Simulation summary

Bi substitutional at the O site of freestanding single-layer BiOCl by r²SCAN+rVV10 (remark: such values missed their lab check) → (-/2-) thermodynamic transition level above the valence band edge 3.50 eV, (-/2-) thermodynamic transition level below the conduction band edge -0.31 eV, ε(-1/-2) − E_vac -4.21 eV
HZO (HfZrO4) [Pc, #7], Mg at an interstitial site, an ordered alloy, in the lowest form on its migration path by PBEsol (remark: a rival form or path lies close; not checked against measurements) → V_rel (q = +2, E_F = VBM) 13.9 Å3, charge-state +2 relaxation volume, Fermi level pinned to the conduction band edge 18.3 Å3
amorphous multicomponent oxide with In, Ga and Zn cations in a mole ratio of 1:1:4, O atom (of a hydroxyl; neighbours Zn at 2.02 Å (which has 4 O), In at 2.10 Å (4 O), Zn at 2.34 Å (5 O); H at 1.009 Å; 1.01 Å from the defect) at interstitial H (charge -1; as a hydroxyl; nearest metals In at 2.5 Å, Zn at 2.7 Å, Zn at 2.7 Å, Zn at 2.7 Å and Zn at 2.7 Å) by HSE06 ΔSCF on r²SCAN geometries (remark: a learned potential made the glass; metals trap two of the electrons, and in HSE06 such forms are almost never as stable as charge +1; includes a lasting rearrangement of the glass; without the cell's charged background, about 0.2 eV higher per unit of positive charge) → XPS chemical shift ΔE_b of the O 1s level relative to its mean in the defect-free film 0.27 eV
a-TiO2 (4.1 OH/nm²), Mo(CO)6 adsorbed, 1.46 nm² cell, gas at 10 Pa by transition-state theory on optB88-vdW//r²SCAN+rVV10 (remark: not checked against measurements; one patch of a glass that a learned potential made) → base-10 logarithm of the equilibrium fractional coverage of the intact adsorbate at 250 °C, without reactions -5.7
gaseous Zn(nPr)⁺, singlet, cation of: propylzinc by ωB97X-D3(BJ) → r(Zn-C) (center to ligand) 2.013 angstrom
the gas-phase dissociative electron attachment e⁻ + BH2(vinyl) → BH(vinyl)⁻ (rearranged) + H by PBE0-D3(BJ)//ωB97X-D3(BJ) (remark: not checked against measurements) → 0 K thermochemical threshold energy 2.04 eV
SiBrCl2 adsorbed on Si-terminated C54-TiSi2(111) by r²SCAN+rVV10//rev-vdW-DF2 (remark: the same calculation in rev-vdW-DF2 missed its lab check) → ΔE_form (ref. HCl(g), SiH4(g), HBr(g), H2(g)) -3.30 eV
reactant complex of the gas-phase ligand exchange CuCl + Al(N(CH3)2)3 → Cu(N(CH3)2) + Al(N(CH3)2)2Cl, singlet by ωB97X-D3(BJ) → copper–chlorine distance for the bond that the reaction cleaves 2.09 angstrom, Mayer bond order for the copper–chlorine bond that undergoes cleavage in the reaction 0.99, aluminum–nitrogen distance for the bond that the reaction cleaves 1.86 angstrom, Mayer bond order for the aluminum–nitrogen bond that undergoes cleavage in the reaction 0.76, Cu-N bond distance (bond that forms during the reaction) 1.95 angstrom, MBO of the Cu–N bond that forms in the reaction 0.55
amorphous In-Ga-Zn oxide (In:Ga:Zn = 4:2:3), O atom (bonded to 2 In and 2 Zn; 3.95 Å from the defect) at interstitial H (charge -1; as a hydroxyl; nearest metals In at 2.3 Å, Zn at 2.5 Å, In at 2.6 Å, Zn at 2.8 Å and In at 2.9 Å) by r²SCAN (remark: not checked against measurements; a learned potential made the glass; metals trap two of the electrons, and in HSE06 such forms are almost never as stable as charge +1; includes a lasting rearrangement of the glass; without the cell's charged background, about 0.2 eV higher per unit of positive charge; with the core hole its sign may differ) → initial-state contribution to the O 1s binding energy shift from the average over O atoms in the defect-free film -0.07 eV, initial-state oxygen 1s core-electron binding energy minus that of the same atom without the defect -0.09 eV
interstitial N in a stack of amorphous Al2O3 between Mo(110) electrodes, 1.3 Å from the electrode's outer plane at interface 1, 8.9×10¹³ per cm² by r²SCAN (remark: one site in one model; only its sign was checked against measurements) → change in n-type Schottky barrier height, ΔSBH_n (positive with rising EWF) -0.08 eV
a-ZrO2/a-SiO2 interface with a nearby oxygen vacancy, 0.3 Å into the amorphous ZrO2 from interface 1, total charge 0, reaction: the O vacancy + H2 → 2 H on its cations by r²SCAN+rVV10 + transition-state theory with a kT/h prefactor (remark: one path at one site in one model; the H2 is bound to the site; may include a change elsewhere in the stack; not checked against measurements) → zero-point-corrected log10 of the reverse reaction rate in s⁻¹ at 125 °C -2.5, zero-point-corrected log10 of the reverse reaction rate in s⁻¹ at 400 °C 4.0
gas-phase H2O⁺ formation via e⁻ + GaCl(OH2) → GaCl + H2O⁺ + 2e⁻ by PBE0-D3(BJ)//ωB97X-D3(BJ) (remark: not checked against measurements) → 0 K thermochemical threshold energy 12.71 eV
reaction CH2CHC(O)CHCCC* + O* → CH2CC(O)CHCCC* + OH* on the Ir(211) surface by rev-vdW-DF2 (remark: this method missed its lab check; the barrier may be far too high, as the path may not begin at the reactant's lowest pose) → energy barrier measured from the isolated adsorbed reactants 2.24 eV
MoN [Pnma], dissolved Ag, rich limits set by the pure elements or spontaneous vacancies, ignoring other compounds by r²SCAN (remark: not checked against measurements; the perfect host can distort, which makes this less sure; this route is in doubt) → activation energy for interstitial diffusion at equilibrium under Mo-rich conditions, referenced to the most stable site 8.88 eV, activation energy for interstitial diffusion at equilibrium under N-rich conditions, referenced to the most stable site 9.91 eV
La-doped polar orthorhombic Hf0.5Zr0.5O2 (Pca2₁) with La on 6.25% of cation sites and charge-compensating vacancies on 1.56% of O sites, (111) film at +1% biaxial strain, one quasi-random Hf15Zr15La2O63 cell, uniform polarization reversal through the tetragonal structure by LDA (remark: the same calculation in r2SCAN+rVV10 missed its lab check; the tetragonal structure is no minimum here, so the path may pass by others; real films switch at far lower fields) → intrinsic switching field from the maximum slope of the energy path, forward 9.5 MV/cm, ideal coercive field from the steepest point of the switching energy profile, backward 5.7 MV/cm
gas-phase reaction V(NtBu)(NEt2)3 → V(NtBu)(NEt2)2 + NEt2 by a collision-limit estimate on ωB97M(2)//PBE0-D3(BJ) (remark: not checked against measurements; far from the other functionals) → log10 k_∞ (s⁻¹), upper bound, 200 °C -13.7, log10 k_∞ (s⁻¹), upper bound, 300 °C -7.5, log10 k_∞ (s⁻¹), upper bound, 400 °C -3.2
CH3CHOH adsorbed on Rh(111) precovered with 6.0 Cl per nm², 1.01 nm² cell by rev-vdW-DF2 (remark: this method missed its lab check on clean surfaces) → E_f [CH4(g)/H2O(g)/H2(g) reference] 1.42 eV, E_ads − E_ads(clean surface), positive if weaker 0.13 eV
loss of a neutral Al atom on electron ionization of gaseous Al(SH) to leave SH⁺ and 2 free electrons by ωB97M-V//ωB97X-D3(BJ) (remark: not checked against measurements) → 0 K thermochemical threshold energy 14.36 eV
HF attack on a Si(OH)F2-OSi(OH)3 cluster representing SiO2 with Si–O bond rupture in aqueous medium, 3 further explicit waters, etchant at 1 mol/L, associative path by ωB97M-V/SMD//B3LYP-D4 (remark: this method missed its lab check) → electronic energy of the post-reactive complex measured from the reactants at infinite separation -56.2 kJ/mol
an O vacancy with added H near the interface of amorphous HfO2 on amorphous In3GaZn2O8, 1.2 Å into the amorphous In3GaZn2O8 from interface 1 by HSE06 (remark: one site in one model; the defect moves or rebonds away from this site; a lower structure may be missing; the passivant doesn't stay bonded at the defect; not checked against measurements) → H dissociation energy to interstitial H 6.3 Å into a-In3GaZn2O8, E_F at mid-gap of a-In3GaZn2O8 -1.96 eV, E_b(H) referenced to H interstitial 6.3 Å inside a-In3GaZn2O8, bound > 0, E_F = E_C of a-In3GaZn2O8 0.05 eV
NO overlayer on NiSi(010) (mixed Ni/Si termination, b < a < c), 1.16 nm² cell by RPBE//rev-vdW-DF2 (remark: not checked against measurements) → coverage-averaged adsorption energy at 0.9/nm², per adsorbate, negative when stable -1.84 eV, coverage-averaged adsorption energy at 3.5/nm², per adsorbate, negative when stable -1.89 eV, coverage-averaged adsorption energy at 4.3/nm², per adsorbate, negative when stable -1.70 eV, coverage-averaged adsorption energy at 5.2/nm², per adsorbate, negative when stable -1.61 eV, coverage-averaged adsorption energy at 6.9/nm², per adsorbate, negative when stable -1.46 eV
Zn at the Σ13 symmetric tilt grain boundary of bcc Mo with boundary plane (431) and tilt axis [-111], one solute atom per 1.01 nm² by PBEsol (remark: only its sign in r2SCAN was checked against measurements) → change in Griffith work of interfacial separation per solute atom (Rice-Wang, negative if embrittling), solute at the energetically preferred site on either fracture surface -1.00 eV
m-HfO2 (100) slab in vacuum (P21/c, 6 cation layers), with 2 NH3 taken up on each face per 27 Å² cell by HSE06 on r²SCAN+rVV10 geometries (remark: not checked against measurements) → surface energy (mean of both faces, relative to the crystal and free NH3 at 0 K) 0.62 J m⁻², relative energy (references: bulk monoclinic P21/c and free NH3, 0 K) 176.2 meV per cation, average adsorption energy E_ads per NH3 molecule, referenced to the clean slab (negative if favourable) -1.018 eV
amorphous multicomponent oxide with In, Ga and Zn cations in a mole ratio of 1:3:6, Zn atom (bonded to 4 O; 3.74 Å from the defect) at an O vacancy holding one H (charge +1; as H on metal; the missing O was bonded to 1 Ga and 2 Zn; nearest metals Ga at 1.8 Å, Zn at 1.9 Å, Zn at 2.3 Å, Zn at 2.6 Å and Ga at 3.3 Å) by r²SCAN (remark: such values missed their lab check; a learned potential made the glass) → ⁶⁷Zn quadrupole coupling C_Q (eQV_zz/h) 37.8 MHz, asymmetry parameter η of the electric field gradient tensor 0.55
bare Cu(111), reaction HexSH → C6H13S* + H* (by S-H scission; HexSH = hexanethiol), 0.88 nm² cell by optB88-vdW//r²SCAN+rVV10 (remark: not checked against measurements) → reaction energy with the products still adsorbed and the surface annealed, referenced to the separated reactants -1.67 eV
clean (111) surface of platinum, reaction [C5H6O2]H* + MoO2Cl2 → [C5H6O2]MoOCl2(OH)* at a full inhibitor layer of acetylacetone (enol) (bound by Hacac → C5H7O2* + ½ H2; 2.4 per nm²), 1.67 nm² cell, gas at 10 Pa by transition-state theory on optB88-vdW//r²SCAN+rVV10 (remark: not checked against measurements; with estimated vibrations) → log10(k/s⁻¹) from the adsorbed state at 400 °C 7.9
first intermediate (IM1) of the aqueous Ga(OH)2(H2O)-PH2 + HF reaction (Ga–P cleavage, GaP cluster model), 6 further explicit waters, etchant at 1 mol/L, a path on which the metal first binds the new group; at this point: with the bond whole and a new group other than water on the metal by ωB97M-V/SMD//B3LYP-D4 → Ga-P Wiberg bond order (bond to the leaving group) 0.97, IAO partial charge of the central Ga 1.14 e, leaving P atom charge (IAO) -0.20 e, Wiberg bond order of the new Ga–F bond 0.52
rhombohedral LaAlO3 [R-3c], N migration by the vacancy mechanism, path: the lowest for long-range travel, on O's site, paired with a vacancy of O, charge +1 by PBEsol (remark: rough, as the host's stress is far from linear; a rival form or path lies close; an unconfirmed saddle; not checked against measurements) → lowest principal value of the migration dipole tensor, P_saddle − ⟨P_ground⟩ with the ground state averaged over its orientations (positive when it dilates the lattice) -4.3 eV, second-largest eigenvalue of the migration dipole tensor P_sad − ⟨P_gs⟩, ground state averaged over its orientations, positive sign for dilation 6.8 eV, largest principal value of the saddle-point elastic dipole tensor relative to the orientationally averaged ground-state dipole tensor (positive for lattice expansion) 10.9 eV
H2PO4⁻-assisted hydrolysis of the Si–O bond in Si(OSiH3)(OH)2-OSiH3 (SiO2 cluster model) in aqueous solution, 3 further explicit waters, etchant at 1 mol/L, an alternative to the lowest path found, associative path by r²SCAN-D4/SMD//B3LYP-D4 (remark: this method missed its lab check) → Gibbs free energy of activation ΔG‡ at 25 °C for the greatest climb from the reactants or any previously reached minimum 57.7 kJ/mol
transition state of the gas-phase ligand exchange WCl5 + SiH3N(CH3)2 → W(N(CH3)2)Cl4 + SiH3Cl, doublet path by ωB97X-D3(BJ) → forming Si–Cl bond length 2.25 angstrom, Mayer bond order (MBO) of the Si–Cl bond being formed 0.72
silicon (Si), vanadium at an interstitial site, charge +2, spin 3/2, about Td symmetry, nucleus: V with 10 Si at 2.47 to 2.76 Å, part of the defect and with the most spin by DD-PBE0 on HSE06 geometries (remark: transition-metal guests' couplings missed their lab check; the orbital term is left out, and may be large) → A_iso(⁵¹V) -54.2 MHz, dipolar ⁵¹V hyperfine coupling T (A∥ = a_iso + 2T) 0.00 MHz
reaction Rh(CH2CCH2)* → Rh* + CH2CCH2* on Si-terminated MnP-type RhSi(011) (axes b < a < c) by optB88-vdW//rev-vdW-DF2 (remark: the same calculation in rev-vdW-DF2 missed its lab check; a much lower path may exist) → intrinsic activation energy of the surface step, from the adsorbed reactant 1.16 eV